Simulation summary

HISS predicts that a defect pair of a germanium substitutional on silicon and a magnesium substitutional on silicon in 4H-silicon carbide (hk configuration on Si sites, total magnetic moment 2 μ_B for q = 0 and 1 μ_B for q = -1) (remark: the pair isn't bound at some charges; such barriers missed their lab check, and real ones can be far lower) has an activation barrier for capture of a hole at charge -1, Marcus model of 0.13 eV. HSE06 on r2SCAN geometries predicts that an O atom (bonded to 2 Ga and 1 Zn; 2.27 Å from the defect) at interstitial H (charge -1; as a hydroxyl; nearest metals Ga at 2.4 Å, Ga at 2.6 Å, Zn at 2.7 Å, Ga at 3.0 Å and Ga at 3.2 Å) in amorphous Ga-Zn-O with Ga:Zn = 5:1 (remark: such values missed their lab check; a learned potential made the glass; metals trap two of the electrons; includes a lasting rearrangement of the glass) has an oxygen-17 quadrupolar coupling C_Q of 5.70 MHz.